Calculated properties

crystal  system  functional  remark  ν̃_harm [cm^-1]
hydroxylated (101) face of α-cristobalite SiO2 with 4.9 OH nm⁻² present as single silanols  gain peak (mostly the bend of OH bonded to Hf and Si) in the infrared difference spectrum (after less before, reacting groups only, field normal to the surface, 20 cm-1 line width) of the step O-HfCl3* + H2 → O-HfHCl2* + HCl (earlier: HfCl4 binds at O-H and loses Cl as HCl), cell covering 1.6 square nanometres  r2SCAN+rVV10  such values missed their lab check in r2SCAN+rVV10; the product may have lower forms  1103